{"compound": "Ag₂CuAl₂", "space_group": "Imm2, no. 44", "method": "PET-OMat-S (machine-learned potential)", "remark": "doubtful: it relaxed to a cell whose proportions differ from the given one's by over 8%", "bulk modulus [GPa]": 95}
{"compound": "Hg₂Zn₂S₃Se", "space_group": "Cm, no. 8", "method": "Stillinger-Weber (force field)", "bulk modulus [GPa]": 72}
{"compound": "PdPbF6", "space_group": "R-3m", "method": "PBEsol", "bulk modulus [GPa]": 62}
{"compound": "SrLa₃Pd₄As₄", "space_group": "C2/m, no. 12", "method": "SevenNet-0 (machine-learned potential)", "bulk modulus [GPa]": 80}